Simulation summary

Zr4PtCu in I422 (+2% biaxial strain in the (100) plane) was studied in r²SCAN, where its lattice parameter c equals 5.390 angstrom, its density ρ equals 8.650 g/cc, its average distance from each atom to its closest neighbor equals 2.775 angstrom, its minimum first-shell distance around Cu equals 2.695 angstrom, its maximum distance from Cu to its first-shell neighbors equals 2.876 angstrom and its strain along the (100) plane normal equals -2.447 %.

C4H6N6Se3 in No. 15 was studied in r²SCAN+D3(BJ) (remark: doubtful), where its lattice parameter c equals 8.416 angstrom.

Within HSE06, LaPtSbO6 in P312 (-2.4% biaxial strain in the (10-10) plane) is found to have a lattice parameter c of 5.076 angstrom, a density ρ of 7.543 g/cc, an average distance from each atom to its closest neighbor of 2.032 angstrom, a minimum first-shell distance around Pt of 1.996 angstrom, a maximum distance from Pt to its first-shell neighbors of 2.008 angstrom and a strain along the (10-10) plane normal of 2.320 %.

Within PBEsol, Ba2O6PrRu in No. 123 ([100] axis strained uniaxially by +1.5%) is found to have a lattice parameter c of 4.169 angstrom, a density ρ of 6.961 g/cc, an average distance from each atom to its closest neighbor of 2.202 angstrom, a minimum first-shell distance around Ru of 1.982 angstrom, a maximum distance from Ru to its first-shell neighbors of 2.084 angstrom and a mean ε_trans of -0.447 %.